Calculated properties

In₂AlAsSe₃ (Cm, monoclinic)
functional: r2SCAN meta-GGA
remark: signs depend on the cell's orientation
d32 coefficient for second-harmonic generation: 54.2 pm/V
d11 coefficient for second-harmonic generation: -44.4 pm/V
d31 coefficient for second-harmonic generation: -24.6 pm/V
d13 coefficient for second-harmonic generation: 23.1 pm/V
d33 coefficient for second-harmonic generation: 14.4 pm/V
d12 coefficient for second-harmonic generation: 4.98 pm/V

Ag₂ZnSiTe₄ (I4̄, tetragonal)
functional: r2SCAN meta-GGA
remark: signs depend on the cell's orientation
d14 coefficient for second-harmonic generation: 112 pm/V
d31 coefficient for second-harmonic generation: -8.27 pm/V

TlCu₂TaS₄ (Ama2, orthorhombic)
functional: r2SCAN meta-GGA
remark: signs depend on the cell's orientation
d31 coefficient for second-harmonic generation: 22.7 pm/V
d32 coefficient for second-harmonic generation: -16.1 pm/V
d33 coefficient for second-harmonic generation: -4.46 pm/V

Sc₃AlO₆ (Cmc2₁, orthorhombic)
functional: r2SCAN meta-GGA
remark: signs depend on the cell's orientation
d33 coefficient for second-harmonic generation: -2.19 pm/V
d31 coefficient for second-harmonic generation: 1.16 pm/V
d32 coefficient for second-harmonic generation: 0.43 pm/V

TlMgAsO4·6H2O (Pmn21)
functional: r2SCAN meta-GGA
remark: signs depend on the cell's orientation
d33 coefficient for second-harmonic generation: -2.04 pm/V
d32 coefficient for second-harmonic generation: 1.40 pm/V
d31 coefficient for second-harmonic generation: 0.15 pm/V

Ag2GaBSe4 (I-4)
functional: r2SCAN meta-GGA
remark: signs depend on the cell's orientation
d14 coefficient for second-harmonic generation: 34.1 pm/V
d31 coefficient for second-harmonic generation: -33.8 pm/V

BaSrYSbO₆ (F4̄3m, cubic)
functional: r2SCAN meta-GGA
remark: signs depend on the cell's orientation
d14 coefficient for second-harmonic generation: -0.21 pm/V

LaInOSe2 (Aem2)
functional: r2SCAN meta-GGA
remark: signs depend on the cell's orientation
d32 coefficient for second-harmonic generation: 9.92 pm/V
d33 coefficient for second-harmonic generation: -8.84 pm/V
d31 coefficient for second-harmonic generation: -1.56 pm/V

KNO₂ (Cm, monoclinic)
functional: r2SCAN meta-GGA
remark: signs depend on the cell's orientation
d33 coefficient for second-harmonic generation: -0.75 pm/V
d12 coefficient for second-harmonic generation: 0.72 pm/V
d32 coefficient for second-harmonic generation: 0.67 pm/V
d31 coefficient for second-harmonic generation: -0.40 pm/V
d13 coefficient for second-harmonic generation: -0.37 pm/V
d11 coefficient for second-harmonic generation: 0.01 pm/V

Zr₆O₁₁ (Pmm2, orthorhombic)
functional: r2SCAN meta-GGA
remark: signs depend on the cell's orientation
d31 coefficient for second-harmonic generation: -25.1 pm/V
d32 coefficient for second-harmonic generation: 24.0 pm/V
d33 coefficient for second-harmonic generation: -1.15 pm/V

Sr(ClO₃)₂ (Fdd2, orthorhombic)
functional: r2SCAN meta-GGA
remark: signs depend on the cell's orientation
d33 coefficient for second-harmonic generation: 0.55 pm/V
d32 coefficient for second-harmonic generation: 0.15 pm/V
d31 coefficient for second-harmonic generation: 0.04 pm/V

AgCuAl₂S₄ (I4̄2m, tetragonal)
functional: r2SCAN meta-GGA
remark: signs depend on the cell's orientation
d14 coefficient for second-harmonic generation: 5.30 pm/V

Sb4Se3S3 (Pmc21)
functional: r2SCAN meta-GGA
remark: signs depend on the cell's orientation
d32 coefficient for second-harmonic generation: -14.4 pm/V
d33 coefficient for second-harmonic generation: -11.8 pm/V
d31 coefficient for second-harmonic generation: 1.72 pm/V

Ga₅P₃Se₂S (Pmm2, orthorhombic)
functional: r2SCAN meta-GGA
remark: signs depend on the cell's orientation
d32 coefficient for second-harmonic generation: 37.1 pm/V
d31 coefficient for second-harmonic generation: -36.5 pm/V
d33 coefficient for second-harmonic generation: -5.88 pm/V

Li2ZnSnS4 (Pc)
functional: r2SCAN meta-GGA
remark: signs depend on the cell's orientation
d11 coefficient for second-harmonic generation: -12.4 pm/V
d12 coefficient for second-harmonic generation: 5.77 pm/V
d13 coefficient for second-harmonic generation: 4.29 pm/V
d32 coefficient for second-harmonic generation: 2.90 pm/V
d31 coefficient for second-harmonic generation: -2.37 pm/V
d33 coefficient for second-harmonic generation: -0.18 pm/V

La₂O₂(O₂) (Amm2, orthorhombic)
functional: r2SCAN meta-GGA
remark: signs depend on the cell's orientation
d32 coefficient for second-harmonic generation: 2.79 pm/V
d31 coefficient for second-harmonic generation: -2.56 pm/V
d33 coefficient for second-harmonic generation: 0.97 pm/V